* Lu2HgSiO6 [P2_1/c, No. 14]: r2SCAN+rVV10 theoretical density 8.75 g/cm^3, E_hull (compound itself excluded from the hull) 17 meV/atom, cohesive energy of the solid 6.19 eV/atom
* MgMo2N4 [P63/mmc]: r²SCAN theoretical density 6.75 g/cm^3, cohesive energy of the solid 5.37 eV/atom